Calculated properties

DFT (r2SCAN) run on amorphous InGaZnO4 of low density (5.24 g/cm³), Ga atom (bonded to 5 O; 3.89 Å from the defect) at an O vacancy (charge 0; the missing O was bonded to 2 In and 2 Zn; nearest metals In at 1.7 Å, Zn at 1.9 Å, In at 2.1 Å, Zn at 2.1 Å and Ga at 3.4 Å) (remark: such values missed their lab check; a learned potential made the glass) finished: quadrupole coupling C_Q of ⁷¹Ga = -16.3 MHz, field-gradient asymmetry η = 0.68